Calculated properties

1. SrNi₂As₂, (101) surface slab, about 8 Å thick (on the ordered crystal's own axes), with Sb for the outermost As: DFT (PBEsol) work function 4.45 eV
2. orthorhombic LiBC₅ (Amm2), neutral interstitial nitrogen atom, 28-atom cell: DFT (PBE) largest shift of a host atom 0.466 Å
3. cubic YB₁₂ (Fm3̄m), (001) slab, 7.5 Å film: DFT (r2SCAN) (remark: doubtful: it includes the strain energy of another functional's geometry) surface energy 3.94 J/m2
4. rocksalt NbC (Fm3̄m), (001) slab, 4.4 Å film: DFT (PBEsol) surface energy 1.82 J/m2; vs experiment: NbC (Fm-3m): mean surface energy 2.35 J/m²